First-principles data

At the HSE06 level, KBa4Sb3O (No. 140) shows a calculated direct gap E_g^dir of 1.70 eV.

According to r²SCAN+U, cupric chromate (No. 15) has a calculated direct gap E_g^dir of 1.07 eV.

At the PBE+U level, MnMo2O7 (No. 148) shows a calculated direct gap E_g^dir of 2.98 eV.

According to HSE06, Cs2AgNbSe4 (No. 82) has a calculated direct gap E_g^dir of 1.88 eV.

According to HSE06, Cs2PbSn (C2/c) has a calculated direct gap E_g^dir of 1.46 eV.

At the HSE06 level, BaCaCdSb2 (No. 36) shows a calculated direct gap E_g^dir of 1.04 eV.

According to HSE06, Cs2AgAuCl6 (I4/mcm) has a calculated direct gap E_g^dir of 1.96 eV.

At the r²SCAN+D4 level, Hf(OH)N (No. 62) shows a calculated direct gap E_g^dir of 3.83 eV.